Simulation summary

[DFT (r2SCAN)] NaTl-type CdLi: volumetric mass density = 5.34 g/cm³, decomposition energy (negative if stable) = -16 meV atom⁻¹, atomisation energy per atom = 1.59 eV/atom, N(EF) = 0.31 per eV per atom
[DFT (r2SCAN)] CuPtS3Sb in P21: volumetric mass density = 6.99 g/cm³, atomisation energy per atom = 3.79 eV/atom, N(EF) = 0.054 per eV per atom
[DFT (r2SCAN)] PrAcN2 in Pna21: volumetric mass density = 7.15 g/cm³, decomposition energy (negative if stable) = 35 meV atom⁻¹
[DFT-PBE] Cl3KRb2 in P-3m1: volumetric mass density = 2.44 g/cm³, decomposition energy (negative if stable) = 3 meV atom⁻¹, atomisation energy per atom = 3.10 eV/atom